Relaxed structures from a DFT study of Mn substituting for Ti at the coincidence interface of C54 TiSi2(001) with Ta-terminated WC-type TaN(0001)

They can include metastable forms and reference structures, such as a clean host or a free molecule. Learned potentials proposed many of the starting structures, and made any amorphous part.

A periodic cell (MnN57Si84Ta76Ti41, net moment 3.2 μB), relaxed in r2SCAN with the first 59 atoms held:
259
Lattice="11.873 4.1324 0 2.3153 12.3972 0 0.4343 0.3208 24.1686" pbc="T T T"
Si 9.677 5.184 0.043
Si 1.862 6.778 0.019
Si 11.534 9.243 0.044
Si 6.886 9.517 0.03
Si 9.254 13.651 0
Si 4.654 2.365 0.056
Si 4.646 5.151 0.074
Si 6.914 6.719 0.055
Si 11.966 6.687 0.053
Ti 7.105 4.066 0.214
Ti 4.449 7.797 0.209
Si 2.211 9.549 0.192
Ti 6.93 12.13 0.25
Si 11.642 14.684 0.176
Ti 2.358 3.856 0.275
Ti 9.185 8.05 0.252
Ti 11.47 12.011 0.262
Ti 2.332 12.211 0.251
Si 2.337 1.17 0.476
Si 9.191 10.695 0.472
N 4.454 2.196 20.539
N 1.575 2.393 20.547
N 8.96 4.377 20.502
N 6.085 4.59 20.497
N 3.201 4.788 20.518
N 10.556 6.762 20.51
N 7.686 6.989 20.485
N 4.837 7.207 20.481
N 1.982 7.398 20.511
N 12.201 9.172 20.499
N 9.325 9.377 20.541
N 6.466 9.595 20.469
N 3.54 9.807 20.475
N 8.063 11.978 20.526
N 5.159 12.203 20.525
N 12.563 14.166 20.527
N 9.671 14.342 20.477
N 14.159 16.542 20.509
N 10.945 11.767 20.552
Ta 7.452 3.585 21.884
Ta 4.952 8.907 21.865
Ta 6.556 11.261 21.943
Ta 8.157 13.649 21.947
Ta 4.6 3.892 22.011
Ta 1.677 4.059 21.974
Ta 11.893 5.793 21.985
Ta 8.993 6.063 21.969
Ta 6.201 6.26 21.992
Ta 3.402 6.442 21.974
Ta 10.73 8.451 21.969
Ta 7.803 8.623 21.984
Ta 2.095 9.028 22.011
Ta 12.369 10.837 21.98
Ta 3.634 11.432 21.972
Ta 11.091 13.462 21.982
Ta 12.641 15.888 22.016
Ta 2.965 1.464 22.104
Ta 9.436 11.041 22.095
Si 5.025 10.939 24.163
Ti 3.352 5.92 2.22
Ti 8.178 5.93 2.212
Si 8.243 3.186 2.309
Si 5.742 4.522 2.292
Si 10.534 4.509 2.312
Si 0.967 4.55 2.297
Si 5.789 7.325 2.29
Si 10.56 7.305 2.272
Si 3.285 8.658 2.299
Ti 5.715 10.054 2.287
Si 12.851 11.476 2.324
Ti 8.124 14.2 2.314
Ti 1.02 1.824 2.401
Si 3.479 3.157 2.39
Si 8.046 8.7 2.361
Ti 10.506 10.031 2.396
Si 3.415 11.458 2.386
Si 8.094 11.474 2.425
Si 5.756 12.79 2.431
Si 10.426 12.799 2.406
Ti 12.86 14.193 2.373
Si 8.106 4.551 4.438
Ti 10.526 5.925 4.442
Si 3.406 7.292 4.432
Si 8.176 7.296 4.425
Si 5.684 8.646 4.43
Si 0.993 0.4 4.491
Ti 3.4 1.805 4.532
Si 1.054 3.225 4.511
Si 5.823 3.207 4.481
Si 3.342 4.552 4.46
Ti 5.757 5.92 4.451
Si 10.464 8.629 4.495
Ti 3.348 10.033 4.463
Ti 8.098 10.049 4.498
Ti 12.864 10.056 4.467
Si 5.745 11.417 4.486
Si 10.498 11.446 4.5
Si 8.063 12.832 4.512
Si 12.822 12.801 4.482
Ti 10.467 14.222 4.491
Si 12.867 15.587 4.484
Ti 6.921 7.977 6.546
Si 6.912 2.489 6.649
Ti 4.565 3.861 6.625
Ti 9.337 3.863 6.618
Si 2.219 5.234 6.629
Si 6.987 5.234 6.614
Si 11.742 5.291 6.599
Si 4.504 6.577 6.599
Si 9.271 6.561 6.575
Ti 2.173 7.962 6.589
Si 4.574 9.348 6.571
Si 9.33 9.377 6.594
Si 2.141 10.73 6.573
Si 11.646 10.727 6.597
Si 6.892 10.766 6.593
Ti 4.539 12.134 6.593
Ti 9.292 12.149 6.618
Si 6.959 13.539 6.649
Si 11.69 13.51 6.594
Si 2.144 2.488 6.662
Ti 11.679 7.985 6.651
Si 6.885 9.391 8.64
Si 2.287 1.098 8.749
Si 6.849 6.629 8.684
Ti 9.326 7.952 8.686
Si 2.216 9.381 8.672
Si 4.55 10.71 8.661
Si 9.223 10.724 8.694
Ti 11.658 12.122 8.709
Ti 14.014 16.271 8.676
Si 4.521 2.47 8.793
Si 9.383 5.238 8.8
Si 4.598 5.266 8.771
Si 2.094 6.595 8.758
Ti 4.521 7.983 8.773
Si 11.654 9.411 8.769
Ti 6.915 12.13 8.788
Si 9.356 13.521 8.796
Si 11.651 14.837 8.753
Ti 2.156 3.863 8.858
Ti 6.982 3.864 8.858
Si 11.652 6.612 8.87
Si 7.984 8.63 10.582
Si 3.461 11.543 10.616
Mn 1.163 1.693 10.743
Ti 7.965 5.96 10.809
Ti 10.275 9.941 10.826
Ti 5.729 10.057 10.825
Ti 13.024 14.286 10.812
Ti 3.228 5.69 10.858
Si 12.892 11.614 10.883
Si 10.426 12.605 10.912
Ti 8.15 14.359 10.873
Si 3.342 3.039 11.011
Si 8.473 3.101 11.028
Si 5.711 4.618 11.011
Si 10.796 4.646 11.011
Si 5.691 7.435 11.037
Si 5.773 12.701 11.015
Si 10.202 7.263 11.051
Si 3.401 8.515 11.078
Si 12.549 8.899 11.083
Si 8.057 11.523 11.073
Ta 7.831 8.65 13.133
Ta 3.671 11.45 13.15
Ta 2.985 1.486 13.233
Ta 4.575 3.857 13.238
Ta 11.964 5.798 13.232
Ta 6.192 6.224 13.249
Ta 12.353 10.781 13.246
Ta 11.034 13.5 13.225
Ta 12.609 15.809 13.248
Ta 7.378 3.669 13.268
Ta 1.782 4.046 13.266
Ta 9.134 6.057 13.252
Ta 10.767 8.454 13.265
Ta 4.946 8.864 13.291
Ta 2.02 9.041 13.261
Ta 9.479 11.08 13.265
Ta 6.545 11.26 13.297
Ta 3.338 6.511 13.364
Ta 8.159 13.598 13.37
N 4.469 2.192 14.747
N 1.591 2.393 14.727
N 8.946 4.371 14.718
N 6.065 4.593 14.746
N 10.601 6.775 14.729
N 7.718 6.984 14.682
N 12.245 9.141 14.736
N 9.335 9.378 14.687
N 6.455 9.586 14.706
N 3.549 9.813 14.71
N 10.952 11.775 14.72
N 5.162 12.197 14.712
N 12.55 14.152 14.724
N 9.666 14.382 14.742
N 14.154 16.541 14.687
N 3.217 4.811 14.754
N 4.851 7.2 14.759
N 1.93 7.414 14.763
N 8.059 11.952 14.771
Ta 7.833 8.647 16.137
Ta 3.668 11.475 16.143
Ta 2.968 1.461 16.171
Ta 7.469 3.646 16.165
Ta 4.585 3.857 16.18
Ta 1.713 4.069 16.176
Ta 11.964 5.815 16.157
Ta 9.089 6.041 16.153
Ta 6.213 6.26 16.164
Ta 3.329 6.471 16.188
Ta 10.71 8.428 16.164
Ta 4.946 8.868 16.161
Ta 2.058 9.085 16.169
Ta 12.321 10.822 16.175
Ta 9.444 11.033 16.174
Ta 6.556 11.252 16.171
Ta 11.052 13.429 16.167
Ta 8.169 13.643 16.192
Ta 12.661 15.826 16.156
N 4.464 2.189 17.634
N 1.589 2.404 17.628
N 8.97 4.37 17.609
N 6.086 4.586 17.617
N 3.207 4.798 17.631
N 10.585 6.762 17.614
N 7.71 6.984 17.607
N 4.83 7.198 17.615
N 1.945 7.415 17.627
N 12.204 9.152 17.624
N 9.325 9.373 17.615
N 6.449 9.589 17.605
N 3.556 9.813 17.606
N 10.939 11.762 17.626
N 8.06 11.975 17.629
N 5.167 12.201 17.618
N 12.551 14.157 17.618
N 9.672 14.369 17.622
N 14.162 16.547 17.61
Ta 4.944 8.868 19.044
Ta 2.964 1.466 19.097
Ta 7.468 3.64 19.056
Ta 4.584 3.855 19.081
Ta 1.705 4.073 19.082
Ta 11.957 5.818 19.074
Ta 9.083 6.038 19.062
Ta 6.204 6.254 19.059
Ta 3.329 6.465 19.074
Ta 10.7 8.432 19.073
Ta 7.828 8.654 19.057
Ta 2.06 9.083 19.071
Ta 12.322 10.82 19.079
Ta 9.444 11.038 19.095
Ta 6.557 11.259 19.066
Ta 3.669 11.477 19.062
Ta 11.056 13.425 19.075
Ta 8.168 13.642 19.076
Ta 12.663 15.822 19.07

A periodic cell (MnN57Si84Ta76Ti41, net moment 1.3 μB), relaxed in r2SCAN with the first 59 atoms held:
259
Lattice="11.873 4.1324 0 2.3153 12.3972 0 0.4343 0.3208 24.1686" pbc="T T T"
Si 9.677 5.184 0.043
Si 1.862 6.778 0.019
Si 11.534 9.243 0.044
Si 6.886 9.517 0.03
Si 9.254 13.651 0
Si 4.654 2.365 0.056
Si 4.646 5.151 0.074
Si 6.914 6.719 0.055
Si 11.966 6.687 0.053
Ti 7.105 4.066 0.214
Ti 4.449 7.797 0.209
Si 2.211 9.549 0.192
Ti 6.93 12.13 0.25
Si 11.642 14.684 0.176
Ti 2.358 3.856 0.275
Ti 9.185 8.05 0.252
Ti 11.47 12.011 0.262
Ti 2.332 12.211 0.251
Si 2.337 1.17 0.476
Si 9.191 10.695 0.472
N 4.454 2.196 20.539
N 1.575 2.393 20.547
N 8.96 4.377 20.502
N 6.085 4.59 20.497
N 3.201 4.788 20.518
N 10.556 6.762 20.51
N 7.686 6.989 20.485
N 4.837 7.207 20.481
N 1.982 7.398 20.511
N 12.201 9.172 20.499
N 9.325 9.377 20.541
N 6.466 9.595 20.469
N 3.54 9.807 20.475
N 8.063 11.978 20.526
N 5.159 12.203 20.525
N 12.563 14.166 20.527
N 9.671 14.342 20.477
N 14.159 16.542 20.509
N 10.945 11.767 20.552
Ta 7.452 3.585 21.884
Ta 4.952 8.907 21.865
Ta 6.556 11.261 21.943
Ta 8.157 13.649 21.947
Ta 4.6 3.892 22.011
Ta 1.677 4.059 21.974
Ta 11.893 5.793 21.985
Ta 8.993 6.063 21.969
Ta 6.201 6.26 21.992
Ta 3.402 6.442 21.974
Ta 10.73 8.451 21.969
Ta 7.803 8.623 21.984
Ta 2.095 9.028 22.011
Ta 12.369 10.837 21.98
Ta 3.634 11.432 21.972
Ta 11.091 13.462 21.982
Ta 12.641 15.888 22.016
Ta 2.965 1.464 22.104
Ta 9.436 11.041 22.095
Si 5.025 10.939 24.163
Ti 3.357 5.923 2.221
Ti 8.181 5.932 2.213
Si 8.249 3.188 2.31
Si 5.749 4.524 2.293
Si 10.538 4.51 2.312
Si 0.972 4.555 2.297
Si 5.791 7.328 2.29
Si 10.564 7.308 2.269
Si 3.289 8.66 2.302
Ti 5.721 10.055 2.286
Si 12.856 11.48 2.326
Ti 8.129 14.203 2.313
Ti 1.024 1.827 2.397
Si 3.485 3.161 2.388
Si 8.052 8.703 2.362
Ti 10.51 10.036 2.396
Si 3.421 11.457 2.382
Si 8.1 11.478 2.424
Si 5.76 12.791 2.428
Si 10.431 12.803 2.41
Ti 12.865 14.194 2.375
Si 8.117 4.554 4.439
Ti 10.536 5.929 4.438
Si 3.417 7.298 4.434
Si 8.188 7.3 4.426
Si 5.699 8.648 4.43
Si 1.009 0.404 4.483
Ti 3.417 1.806 4.524
Si 1.065 3.224 4.505
Si 5.836 3.209 4.483
Si 3.355 4.553 4.46
Ti 5.768 5.923 4.451
Si 10.471 8.633 4.49
Ti 3.361 10.037 4.465
Ti 8.112 10.054 4.498
Ti 12.877 10.058 4.471
Si 5.762 11.417 4.481
Si 10.512 11.451 4.503
Si 8.078 12.836 4.513
Si 12.836 12.804 4.493
Ti 10.484 14.225 4.497
Si 12.882 15.588 4.486
Si 2.167 2.491 6.64
Ti 4.578 3.863 6.626
Ti 9.348 3.866 6.617
Si 2.239 5.238 6.638
Si 6.995 5.24 6.619
Si 11.752 5.284 6.584
Si 4.517 6.58 6.6
Si 9.283 6.566 6.571
Ti 2.193 7.958 6.603
Ti 6.937 7.985 6.55
Ti 11.693 7.997 6.638
Si 4.588 9.349 6.568
Si 9.349 9.387 6.594
Si 2.155 10.73 6.581
Si 11.66 10.735 6.61
Si 6.907 10.77 6.594
Ti 4.556 12.133 6.58
Ti 9.308 12.155 6.621
Si 6.973 13.544 6.645
Si 11.709 13.511 6.607
Si 6.93 2.497 6.656
Si 6.922 9.398 8.647
Si 4.582 10.712 8.649
Si 2.295 1.095 8.71
Si 6.872 6.633 8.687
Ti 9.339 7.964 8.68
Si 2.239 9.377 8.683
Si 9.251 10.734 8.698
Ti 11.705 12.122 8.736
Ti 14.029 16.281 8.679
Si 4.555 2.478 8.799
Ti 2.165 3.861 8.844
Si 9.384 5.234 8.8
Si 4.617 5.271 8.768
Si 2.107 6.569 8.798
Si 11.662 6.599 8.784
Ti 4.554 7.988 8.772
Si 11.698 9.418 8.771
Ti 6.948 12.137 8.784
Si 9.382 13.528 8.797
Si 11.668 14.851 8.763
Ti 6.987 3.881 8.869
Si 8.028 8.633 10.598
Si 3.477 11.511 10.599
Mn 3.345 5.747 10.742
Ti 1.18 1.814 10.817
Ti 7.99 5.991 10.813
Ti 10.314 9.958 10.829
Ti 5.755 10.066 10.823
Ti 13.027 14.271 10.816
Si 12.948 11.604 10.944
Si 10.463 12.625 10.911
Ti 8.207 14.412 10.871
Si 8.491 3.113 11.036
Si 3.43 3.178 11.002
Si 10.789 4.62 11.028
Si 5.707 4.671 11.024
Si 10.348 7.179 11.032
Si 5.78 12.704 11.022
Si 5.724 7.456 11.059
Si 3.424 8.524 11.075
Si 12.545 8.772 11.065
Si 8.074 11.574 11.079
Ta 7.821 8.654 13.143
Ta 3.668 11.469 13.136
Ta 2.991 1.509 13.23
Ta 11.03 13.501 13.231
Ta 7.387 3.67 13.279
Ta 4.593 3.866 13.253
Ta 1.783 4.043 13.269
Ta 11.937 5.8 13.279
Ta 9.121 6.053 13.265
Ta 6.208 6.228 13.26
Ta 3.328 6.497 13.26
Ta 10.744 8.44 13.277
Ta 4.944 8.86 13.287
Ta 2.019 9.035 13.259
Ta 12.324 10.762 13.252
Ta 9.47 11.074 13.266
Ta 6.542 11.265 13.298
Ta 12.597 15.798 13.256
Ta 8.156 13.596 13.362
N 4.472 2.198 14.748
N 1.584 2.399 14.729
N 8.946 4.369 14.73
N 3.22 4.816 14.744
N 10.584 6.779 14.749
N 7.712 6.986 14.694
N 4.83 7.192 14.735
N 1.936 7.402 14.738
N 12.233 9.132 14.741
N 9.327 9.377 14.694
N 6.449 9.589 14.707
N 3.546 9.813 14.702
N 10.947 11.772 14.72
N 5.156 12.208 14.704
N 12.547 14.146 14.728
N 9.662 14.382 14.745
N 14.15 16.531 14.696
N 6.073 4.595 14.754
N 8.055 11.955 14.771
Ta 7.827 8.649 16.141
Ta 3.666 11.474 16.14
Ta 2.966 1.465 16.172
Ta 7.467 3.644 16.171
Ta 4.583 3.861 16.18
Ta 1.711 4.073 16.176
Ta 11.962 5.815 16.168
Ta 9.083 6.041 16.162
Ta 6.206 6.262 16.164
Ta 3.325 6.472 16.169
Ta 10.704 8.429 16.171
Ta 4.94 8.866 16.154
Ta 2.057 9.08 16.162
Ta 12.321 10.819 16.171
Ta 9.44 11.034 16.175
Ta 6.552 11.253 16.169
Ta 11.05 13.427 16.169
Ta 8.166 13.645 16.191
Ta 12.659 15.822 16.162
N 4.462 2.19 17.634
N 1.588 2.405 17.63
N 8.968 4.369 17.614
N 6.084 4.587 17.619
N 3.205 4.8 17.626
N 10.582 6.762 17.621
N 7.705 6.985 17.61
N 4.824 7.198 17.609
N 1.945 7.413 17.621
N 12.203 9.153 17.625
N 9.322 9.374 17.619
N 6.444 9.59 17.604
N 3.554 9.812 17.603
N 10.938 11.761 17.626
N 8.057 11.975 17.628
N 5.164 12.202 17.617
N 12.551 14.155 17.618
N 9.67 14.368 17.624
N 14.161 16.545 17.613
Ta 4.942 8.868 19.041
Ta 2.964 1.466 19.097
Ta 7.467 3.64 19.057
Ta 4.583 3.856 19.08
Ta 1.704 4.074 19.081
Ta 11.956 5.818 19.077
Ta 9.082 6.038 19.065
Ta 6.202 6.254 19.058
Ta 3.327 6.465 19.069
Ta 10.699 8.433 19.075
Ta 7.825 8.654 19.058
Ta 2.059 9.082 19.069
Ta 12.322 10.821 19.077
Ta 9.443 11.038 19.095
Ta 6.555 11.26 19.066
Ta 3.669 11.477 19.061
Ta 11.055 13.424 19.075
Ta 8.167 13.642 19.076
Ta 12.663 15.821 19.072

A periodic cell (MnN57Si84Ta76Ti41, net moment 2.5 μB), relaxed in r2SCAN with the first 59 atoms held:
259
Lattice="11.873 4.1324 0 2.3153 12.3972 0 0.4343 0.3208 24.1686" pbc="T T T"
Si 9.677 5.184 0.043
Si 1.862 6.778 0.019
Si 11.534 9.243 0.044
Si 6.886 9.517 0.03
Si 9.254 13.651 0
Si 4.654 2.365 0.056
Si 4.646 5.151 0.074
Si 6.914 6.719 0.055
Si 11.966 6.687 0.053
Ti 7.105 4.066 0.214
Ti 4.449 7.797 0.209
Si 2.211 9.549 0.192
Ti 6.93 12.13 0.25
Si 11.642 14.684 0.176
Ti 2.358 3.856 0.275
Ti 9.185 8.05 0.252
Ti 11.47 12.011 0.262
Ti 2.332 12.211 0.251
Si 2.337 1.17 0.476
Si 9.191 10.695 0.472
N 4.454 2.196 20.539
N 1.575 2.393 20.547
N 8.96 4.377 20.502
N 6.085 4.59 20.497
N 3.201 4.788 20.518
N 10.556 6.762 20.51
N 7.686 6.989 20.485
N 4.837 7.207 20.481
N 1.982 7.398 20.511
N 12.201 9.172 20.499
N 9.325 9.377 20.541
N 6.466 9.595 20.469
N 3.54 9.807 20.475
N 8.063 11.978 20.526
N 5.159 12.203 20.525
N 12.563 14.166 20.527
N 9.671 14.342 20.477
N 14.159 16.542 20.509
N 10.945 11.767 20.552
Ta 7.452 3.585 21.884
Ta 4.952 8.907 21.865
Ta 6.556 11.261 21.943
Ta 8.157 13.649 21.947
Ta 4.6 3.892 22.011
Ta 1.677 4.059 21.974
Ta 11.893 5.793 21.985
Ta 8.993 6.063 21.969
Ta 6.201 6.26 21.992
Ta 3.402 6.442 21.974
Ta 10.73 8.451 21.969
Ta 7.803 8.623 21.984
Ta 2.095 9.028 22.011
Ta 12.369 10.837 21.98
Ta 3.634 11.432 21.972
Ta 11.091 13.462 21.982
Ta 12.641 15.888 22.016
Ta 2.965 1.464 22.104
Ta 9.436 11.041 22.095
Si 5.025 10.939 24.163
Ti 3.356 5.921 2.22
Ti 8.18 5.93 2.211
Si 8.245 3.185 2.308
Si 5.746 4.521 2.291
Si 10.537 4.508 2.312
Si 0.969 4.553 2.299
Si 5.79 7.327 2.288
Si 10.563 7.306 2.269
Si 3.287 8.658 2.302
Ti 5.719 10.054 2.286
Si 12.855 11.476 2.327
Ti 8.128 14.2 2.313
Ti 1.024 1.824 2.399
Si 3.482 3.159 2.389
Si 8.05 8.702 2.36
Ti 10.508 10.034 2.395
Si 3.418 11.456 2.384
Si 8.096 11.474 2.424
Si 5.758 12.79 2.429
Si 10.432 12.799 2.41
Ti 12.863 14.192 2.374
Si 8.116 4.551 4.434
Ti 5.761 5.921 4.444
Ti 10.535 5.927 4.438
Si 3.413 7.292 4.434
Si 8.183 7.297 4.421
Si 5.693 8.646 4.429
Si 1.005 0.4 4.487
Ti 3.411 1.804 4.529
Si 1.063 3.222 4.508
Si 5.832 3.208 4.478
Si 3.35 4.553 4.462
Si 10.469 8.632 4.49
Ti 3.356 10.033 4.468
Ti 8.106 10.049 4.496
Ti 12.872 10.056 4.475
Si 5.755 11.416 4.483
Si 10.506 11.446 4.506
Si 8.074 12.83 4.511
Si 12.831 12.8 4.487
Ti 10.479 14.222 4.492
Si 12.88 15.587 4.485
Ti 6.935 7.981 6.545
Si 6.922 2.484 6.647
Ti 4.582 3.856 6.624
Ti 9.341 3.862 6.614
Si 2.232 5.225 6.644
Si 6.989 5.239 6.599
Si 11.753 5.285 6.589
Si 4.511 6.569 6.597
Si 9.284 6.569 6.565
Ti 2.182 7.957 6.596
Ti 11.686 7.993 6.638
Si 4.584 9.339 6.57
Si 9.341 9.385 6.593
Si 2.146 10.725 6.583
Si 11.652 10.733 6.612
Si 6.903 10.763 6.593
Ti 4.552 12.128 6.585
Ti 9.297 12.155 6.625
Si 6.968 13.531 6.648
Si 11.701 13.508 6.602
Si 2.162 2.491 6.655
Si 6.909 9.386 8.644
Si 2.298 1.091 8.714
Si 6.873 6.624 8.676
Ti 9.333 7.957 8.678
Si 2.226 9.37 8.689
Si 4.563 10.696 8.652
Si 9.236 10.735 8.695
Ti 11.663 12.129 8.736
Ti 14.021 16.274 8.68
Si 4.572 2.457 8.788
Ti 7.009 3.873 8.828
Si 9.385 5.242 8.776
Si 4.631 5.252 8.77
Si 2.112 6.583 8.777
Si 11.664 6.608 8.802
Ti 4.537 7.971 8.769
Si 11.678 9.407 8.775
Ti 6.925 12.119 8.789
Si 9.385 13.545 8.817
Si 11.649 14.842 8.755
Ti 2.191 3.846 8.877
Si 8.004 8.598 10.594
Si 3.434 11.455 10.604
Ti 1.174 1.761 10.822
Ti 7.993 5.953 10.803
Ti 10.274 9.935 10.825
Ti 5.758 10.043 10.823
Ti 12.985 14.244 10.821
Mn 8.174 14.386 10.756
Ti 3.31 5.691 10.862
Si 12.934 11.584 10.889
Si 3.478 3.034 11.025
Si 8.497 3.171 11.025
Si 5.773 4.549 11.014
Si 10.76 4.623 11.024
Si 10.337 7.177 11.032
Si 5.705 7.429 11.027
Si 10.478 12.586 10.969
Si 3.412 8.555 11.063
Si 12.555 8.831 11.065
Si 8.062 11.671 11.102
Si 5.679 12.629 11.058
Ta 7.823 8.654 13.139
Ta 3.671 11.468 13.142
Ta 4.576 3.859 13.248
Ta 6.187 6.219 13.24
Ta 12.347 10.771 13.237
Ta 2.962 1.498 13.257
Ta 7.385 3.661 13.262
Ta 1.777 4.043 13.28
Ta 11.927 5.799 13.279
Ta 9.113 6.057 13.263
Ta 10.752 8.445 13.265
Ta 4.944 8.863 13.287
Ta 2.03 9.041 13.267
Ta 9.48 11.08 13.261
Ta 6.541 11.267 13.295
Ta 11.052 13.495 13.257
Ta 8.166 13.623 13.26
Ta 12.606 15.799 13.265
Ta 3.327 6.508 13.362
N 4.472 2.19 14.734
N 1.582 2.395 14.74
N 8.944 4.369 14.724
N 6.067 4.596 14.744
N 10.583 6.781 14.744
N 7.708 6.984 14.687
N 12.238 9.137 14.738
N 9.329 9.38 14.687
N 6.451 9.59 14.706
N 3.55 9.814 14.712
N 10.952 11.772 14.721
N 8.06 11.977 14.739
N 5.156 12.203 14.71
N 12.556 14.152 14.74
N 9.658 14.375 14.731
N 14.151 16.533 14.702
N 3.219 4.811 14.758
N 4.847 7.199 14.753
N 1.926 7.413 14.764
Ta 7.829 8.65 16.137
Ta 3.668 11.474 16.146
Ta 2.968 1.464 16.175
Ta 7.465 3.643 16.163
Ta 4.585 3.855 16.178
Ta 1.71 4.071 16.182
Ta 11.96 5.816 16.171
Ta 9.082 6.041 16.16
Ta 6.21 6.26 16.162
Ta 3.327 6.471 16.189
Ta 10.704 8.431 16.167
Ta 4.945 8.869 16.16
Ta 2.058 9.084 16.172
Ta 12.318 10.82 16.175
Ta 9.439 11.037 16.167
Ta 6.557 11.256 16.163
Ta 11.049 13.428 16.17
Ta 8.167 13.645 16.17
Ta 12.658 15.825 16.166
N 4.465 2.188 17.63
N 1.588 2.404 17.633
N 8.966 4.369 17.612
N 6.085 4.585 17.616
N 3.207 4.798 17.631
N 10.581 6.763 17.619
N 7.706 6.985 17.608
N 4.829 7.198 17.614
N 1.943 7.414 17.627
N 12.202 9.153 17.626
N 9.322 9.376 17.615
N 6.447 9.592 17.604
N 3.556 9.813 17.607
N 10.936 11.761 17.625
N 8.058 11.978 17.62
N 5.167 12.201 17.618
N 12.55 14.156 17.622
N 9.668 14.368 17.618
N 14.161 16.547 17.615
Ta 4.943 8.868 19.043
Ta 2.965 1.466 19.097
Ta 7.467 3.639 19.055
Ta 4.584 3.854 19.08
Ta 1.704 4.074 19.083
Ta 11.956 5.818 19.078
Ta 9.082 6.038 19.064
Ta 6.203 6.253 19.058
Ta 3.328 6.465 19.074
Ta 10.699 8.433 19.074
Ta 7.826 8.655 19.057
Ta 2.059 9.083 19.073
Ta 12.321 10.821 19.079
Ta 9.443 11.039 19.092
Ta 6.557 11.26 19.064
Ta 3.669 11.477 19.063
Ta 11.054 13.424 19.075
Ta 8.168 13.642 19.071
Ta 12.662 15.821 19.073
